HCl/anatase-TiO2(001) (coverage 10.9 nm⁻², clean starting surface) (1.28 nm² surface cell) was studied in r2SCAN+rVV10 (remark: a rebuilt layer, which a real surface needn't reach; from a provisional projection; the starting surface has a lower form), where its mean H-O ICOHP (added H bonded to 1 O) equals -8.82 eV and its mean H-O bond order ICOBI (added H bonded to 1 O) equals 0.70. Within r2SCAN+rVV10, rearranged bare monoclinic ZrO2(001) after adsorption of 11.2 HF/nm² (1.07 nm² surface cell) (remark: a rebuilt layer, which a real surface needn't reach; from a provisional projection) is found to have a mean H-O ICOHP (added H bonded to 1 O) of -9.27 eV and a mean H-O bond order ICOBI (added H bonded to 1 O) of 0.76. Within r2SCAN+rVV10, TiO2-terminated tetragonal SrTiO3(001), initially clean, with 7.4 HCl nm⁻² adsorbed (1.21 nm² surface cell) (remark: a rebuilt layer, which a real surface needn't reach; from a provisional projection) is found to have a mean H-O ICOHP (added H bonded to 1 O) of -9.33 eV and a mean H-O bond order ICOBI (added H bonded to 1 O) of 0.77. m-WO3(001), initially bare, θ(HCl) = 1.8 nm⁻² (1.08 nm² surface cell) was studied in r2SCAN+rVV10 (remark: from a provisional projection), where its mean H-O ICOHP (added H bonded to 1 O) equals -9.16 eV and its mean H-O bond order ICOBI (added H bonded to 1 O) equals 0.74.